Simulation summary

When a regular Si atom (as a self-trapping site) near the interface of monoclinic HfO2(001) on amorphous SiO2 (0.6 Å into the amorphous SiO2 from interface 1, at a site bonded to 4 O, Fermi level at the VBM of monoclinic HfO2) is calculated with r²SCAN (remark: one site in one model; the carrier is trapped on other atoms nearby; not checked against measurements), the formation energy of the +2 charge state from the as-built neutral site is -0.70 eV, the formation energy of the +1 charge state from the as-built neutral site is -0.37 eV and the formation energy of the -1 charge state from the as-built neutral site is 4.84 eV.